HgSe2Te3Zn4 (11-20) (R3m, no. 160), t_film = 6.3 Å by HISS (remark: doubtful: it includes the strain energy of another functional's geometry) → specific surface energy 0.27 J/m^2